First-principles data

Compound & Symmetry & System & Method & Density of states within about 0.4 eV of the Fermi level [states/eV per atom] \\
\hline
GeSnS₂Te₂ & C2/m, No. 12 & - & BEEF-vdW & 0.432 \\
Sr₂ScIr₄Ge₃ & P4̄m2, No. 115 & Sb-on-Ge substitution (4-fold site), 1 in every 12 substituted & HSE06 hybrid DFT & 0.255 \\